- dehydrated surface of amorphous SiO₂ bearing strained, exposed Si centers and 1.4 free OH groups per square nanometer, reaction Ru(tmm)(CO)3 → Ru(tmm)(CO)2* + CO (Ru(tmm)(CO)3 = tricarbonyl(trimethylenemethane)ruthenium), 1.45 nm² supercell, gas pressure 10 Pa: transition-state theory on HSE06-D3(BJ)//r2SCAN+rVV10 (remark: r2SCAN+rVV10 missed its lab check on sticking probabilities; a lower path may exist; one patch of a glass that a learned potential made; the slab has a lower form; with estimated vibrations) log10 of the net rate per site in s⁻¹ at 150 °C, ignoring competing reactions -15.2, log10 of the net rate per site in s⁻¹ at 250 °C, ignoring competing reactions -12.5, log10 of the net rate per site in s⁻¹ at 350 °C, ignoring competing reactions -10.6, log10 of the net rate per site in s⁻¹ at 450 °C, ignoring competing reactions -9.3
- clean W(110), reaction Mo(C6H6)2 → Mo(C6H6)* + C6H6* at a full inhibitor layer of acetylacetone (enol) (bound by Hacac → C5H7O2* + ½ H2; 2.7 per nm²), 1.48 nm² supercell, gas pressure 10 Pa: transition-state theory on rev-vdW-DF2//r2SCAN+rVV10 (remark: not checked against measurements; a structure isn't fully relaxed; from a constrained structure, not a true saddle; the final products' energy is unknown; the inhibitors move aside, over an unknown barrier; with estimated vibrations) log10 of the net rate per site in s⁻¹ at 150 °C, ignoring competing reactions -65.3, log10 of the net rate per site in s⁻¹ at 250 °C, ignoring competing reactions -53.1, log10 of the net rate per site in s⁻¹ at 350 °C, ignoring competing reactions -44.8
- clean Mo(110), reaction Mo(CO)6 → Mo(CO)5* + CO*, 1.12 nm² supercell, gas pressure 10 Pa: transition-state theory on rev-vdW-DF2//r2SCAN+rVV10 (remark: this method missed its lab check on sticking probabilities; a higher saddle may lie on the way; the adsorbed molecule has a nearly broken bond) log10 of the net rate per site in s⁻¹ at 150 °C, ignoring competing reactions 4.2, log10 of the net rate per site in s⁻¹ at 250 °C, ignoring competing reactions 4.1, log10 of the net rate per site in s⁻¹ at 350 °C, ignoring competing reactions 4.1, log10 of the net rate per site in s⁻¹ at 450 °C, ignoring competing reactions 3.9
- amorphous Al2O3 with 7.2 OH per nm², carrying the product of O-H* + WCl5 → O-WCl4* + HCl, reaction WCl4* + H2 → WHCl3* + HCl, 1.11 nm² cell, gas at 10 Pa: transition-state theory on r2SCAN+rVV10 (remark: not checked against measurements; one patch of a glass that a learned potential made; the precursor's own reaction is doubtful; the slab has a lower form) log10 of the net rate per site in s⁻¹ at 150 °C, ignoring competing reactions -10.0, log10 of the net rate per site in s⁻¹ at 250 °C, ignoring competing reactions -7.6, log10 of the net rate per site in s⁻¹ at 350 °C, ignoring competing reactions -6.0, log10 of the net rate per site in s⁻¹ at 450 °C, ignoring competing reactions -4.8
- clean Ru(0001), reaction HfCp2Cl2 → Hf(C5H5)2Cl* + Cl* (HfCp2Cl2 = dichlorobis(cyclopentadienyl)hafnium) at a full inhibitor layer of bis(dimethylamino)dimethylsilane (bound by SiMe2(NMe2)2 → SiC6H17N2* + ½ H2; 1.9 per nm²), less one molecule per cell,, 1.57 nm² supercell, gas pressure 10 Pa: transition-state theory on rev-vdW-DF2//r2SCAN+rVV10 (remark: not checked against measurements; from a constrained structure, not a true saddle; the product can fall back, so it assumes a further step that takes 1 s; with estimated vibrations) log10 of the net rate per site in s⁻¹ at 150 °C, ignoring competing reactions -6.0, log10 of the net rate per site in s⁻¹ at 250 °C, ignoring competing reactions -7.6, log10 of the net rate per site in s⁻¹ at 350 °C, ignoring competing reactions -8.7
- a-Si₃N₄ with 4.3 NH₂/nm² and 4.3 NH/nm², reaction N-H* + MoCl5 → N-MoCl4* + HCl at a full inhibitor layer of CF3C2H4SH (bound by CF3C2H4SH + NH2* → C3H4SF3* + NH3; 3.4 per nm²), less one molecule per cell,, 1.16 nm² supercell, gas pressure 10 Pa: transition-state theory on r2SCAN+rVV10 (remark: not checked against measurements; from a constrained structure, not a true saddle; its edge-sharing tetrahedra may be unusually reactive; one patch of a glass that a learned potential made; the reference layer relaxed to a lower form; the slab has a lower form; with estimated vibrations) log10 of the net rate per site in s⁻¹ at 250 °C, ignoring competing reactions -0.9, log10 of the net rate per site in s⁻¹ at 400 °C, ignoring competing reactions -1.1, log10 of the net rate per site in s⁻¹ at 550 °C, ignoring competing reactions -1.3
- TiN(111) terminated by a full O overlayer where the next N plane would sit, with one H per three O, reaction O-H* + hexyne → O-(hexyne·H)* (hexyne = 3-hexyne), 0.93 nm² supercell, gas pressure 10 Pa: transition-state theory on rev-vdW-DF2//r2SCAN+rVV10 (remark: this method missed its lab check on sticking probabilities; a higher saddle may lie on the way; its electronic state is in doubt; the product can fall back, so it assumes a further step that takes 1 s) log10 of the net rate per site in s⁻¹ at 150 °C, ignoring competing reactions -1.5, log10 of the net rate per site in s⁻¹ at 250 °C, ignoring competing reactions -3.0, log10 of the net rate per site in s⁻¹ at 350 °C, ignoring competing reactions -4.9, log10 of the net rate per site in s⁻¹ at 450 °C, ignoring competing reactions -6.2
- a-HfO₂ (6.7 OH/nm²), reaction O-H* + RuCpEt(CO)2 → O-RuEt(CO)2* + CpH (RuCpEt(CO)2 = dicarbonyl(cyclopentadienyl)(ethyl)ruthenium), 1.19 nm² supercell, gas pressure 10 Pa: transition-state theory on rev-vdW-DF2//r2SCAN+rVV10 (remark: this method missed its lab check on sticking probabilities; a higher saddle may lie on the way; one patch of a glass that a learned potential made) log10 of the net rate per site in s⁻¹ at 150 °C, ignoring competing reactions -7.9, log10 of the net rate per site in s⁻¹ at 250 °C, ignoring competing reactions -6.8, log10 of the net rate per site in s⁻¹ at 350 °C, ignoring competing reactions -6.0, log10 of the net rate per site in s⁻¹ at 450 °C, ignoring competing reactions -5.4
- Si(100) (2×1) reconstructed surface with every dimer atom capped by one H, reaction Si-H* + RuCpEt(CO)2 → Si-Et* + RuH(C5H5)(CO)2 (RuCpEt(CO)2 = dicarbonyl(cyclopentadienyl)(ethyl)ruthenium), 1.18 nm² supercell, gas pressure 10 Pa: transition-state theory on r2SCAN+rVV10 (remark: this method missed its lab check on sticking probabilities; a lower path may exist; with estimated vibrations) log10 of the net rate per site in s⁻¹ at 150 °C, ignoring competing reactions -20.0, log10 of the net rate per site in s⁻¹ at 250 °C, ignoring competing reactions -16.4, log10 of the net rate per site in s⁻¹ at 350 °C, ignoring competing reactions -13.8, log10 of the net rate per site in s⁻¹ at 450 °C, ignoring competing reactions -12.0
- bare Cu(111), reaction Hf(NEtMe)4 → C12H31HfN4* + H* (by C-H scission; Hf(NEtMe)4 = tetrakis(ethylmethylamido)hafnium) at a full inhibitor layer of butylphosphonic acid (bound by BuPO3H2 → PC4H10O3* + ½ H2; 5.4 per nm²), 1.48 nm² cell, gas at 10 Pa: transition-state theory on optB88-vdW//r2SCAN+rVV10 (remark: not checked against measurements; a surface atom is drawn up, over an unknown barrier; from a constrained structure, not a true saddle; the final products' energy is unknown; with estimated vibrations) log10 of the net rate per site in s⁻¹ at 150 °C, ignoring competing reactions -36.7, log10 of the net rate per site in s⁻¹ at 250 °C, ignoring competing reactions -30.5, log10 of the net rate per site in s⁻¹ at 350 °C, ignoring competing reactions -26.3